We ran r²SCAN on ordered Nb$_2$Ge$_{0.5}$Si$_{0.5}$N [P$\bar{6}$m2, #187] and found that its crystallographic density D$_x$ is 7.462 g cm⁻³, its mean nearest-neighbor separation is 2.310 Å, its a is 3.259 Å, its c-axis length is 12.11 Å and its Nb-site bond length averaged over the 3 nearest neighbours is 2.191 Å.
We ran RPA@r2SCAN on the Pd-Pt compound PdPt [R$\bar{3}$m, #166] (remark: doubtful: it includes the strain energy of another functional's geometry) and found that its formation energy is 0.02 eV/atom.
We ran PBEsol on Ag2B2Te2SSe [C2] (remark: doubtful) and found that its static relative permittivity is 13.0.
We ran LDA on rocksalt magnesium selenide [Fm$\bar{3}$m, #225] (remark: doubtful: it includes the strain energy of another functional's geometry) and found that its E − E$_{WZ}$ is -49.12 meV per atom.
We ran PET-MAD-S 1.6 (machine-learned potential) on La6AsP2Sb3 [C2/m] and found that its Hill shear modulus is 37.33 GPa, its Hill-averaged Young's modulus is 91.11 GPa, its highest phonon frequency at q = 0 for the cell used in the calculation is 206.6 1/cm, its excess enthalpy over a mechanical mixture of R$\bar{3}$m La$_2$AsSb and R$\bar{3}$m La$_2$PSb is 0.423 meV per atom, its Poisson's ratio (Voigt–Reuss–Hill average) is 0.220 and its polycrystalline P-wave velocity is 4.203 km/s.
We ran PET-MAD-S 1.6 (machine-learned potential) on ZnSiAs$_2$ (zinc silicon arsenide) [R3m, #160] ((11$\bar{2}$0) in-plane biaxial strain of -1%) (remark: without LO-TO splitting) and found that its highest Γ-point phonon frequency is 458 1/cm.
When Si$_3$C [P$\bar{3}$m1, #164] is calculated with GFN1-xTB (tight binding), the cell volume per atom is 16.3 Å³/atom.
When niobium germanium carbide MAX phase is calculated with r²SCAN, the crystallographic density D$_x$ is 7.816 g cm⁻³, the mean nearest-neighbor separation is 2.338 Å, the a is 3.262 Å, the c-axis length is 12.47 Å and the Ge-site bond length averaged over the 12 nearest neighbours is 2.989 Å. Experimentally, it has a density of 7.7 g/cm³ (theoretical density from lattice parameters) and a = 3.24, c = 12.82 Å.
We ran r²SCAN on the Co-Ni-Cu-Al compound CoNiCuAl$_2$ [P3m1, #156] and found that its formation energy is -0.21 eV/atom.
We ran Stillinger-Weber (force field) on ordered Hg$_{0.4}$Zn$_{0.6}$S$_{0.2}$Se$_{0.8}$ [R3m, #160] ((11$\bar{2}$0) in-plane biaxial strain of +1.2%) and found that its strain energy is 2.319 meV per atom and its mean in-plane stress (negative in compression) is 1.270 GPa.
We ran HSE06+D3 on ordered Zr$_{0.25}$Ti$_{0.75}$F$_2$ [R3m, #160] and found that its highest phonon frequency at q = 0 for the cell used in the calculation is 555.9 1/cm and its excess enthalpy over a mechanical mixture of R3m TiF$_2$ and R3m ZrF$_2$ is 12.36 meV per atom.
When Y$_2$SiSe [I4$_1$/amd, #141] is calculated with r²SCAN (remark: doubtful), the basal-plane resistivity due to electron-phonon scattering at 300 K is 38.34 micro-ohm cm, the phonon resistivity ρ$_{ph}$ parallel to c at T = 300 K is 34.79 micro-ohm cm, the electron-phonon interaction constant lambda is 0.109 and the mean free path l$_e$ of conduction electrons at 300 K is 20.97 nm.
We ran r²SCAN on BeCd$_2$Se$_3$ (beryllium cadmium selenide) [Cc, #9] (remark: without LO-TO splitting) and found that its highest Γ-point phonon frequency is 464 1/cm.
We ran r2SCAN+SOC on TiHfWC3 [Imm2] and found that its density of electronic states g(E) within roughly 0.2 eV on either side of the Fermi level is 0.288 states/eV per atom.
When ScNiAs (scandium nickel arsenide) [F$\bar{4}$3m, #216] (keeping the ScPdAs lattice) is calculated with PBEsol (remark: without LO-TO splitting), the highest Γ-point phonon frequency is 203 1/cm.
We ran r²SCAN on InAsS [P2$_1$/m, #11] (remark: doubtful: differences from other cells or methods may come from unequal k-meshes, smearings or other settings) and found that its lowest Γ-point phonon frequency excluding acoustic modes (imaginary reported as negative) is -30.56 1/cm.